Crystal  Space group  Method  Remark  ΔE relative to P4/mmm [meV atom⁻¹]
Ba2 O6 Ti1 Zr1  P4mm  rSCAN  doubtful: it includes the strain energy of another functional's geometry  5.82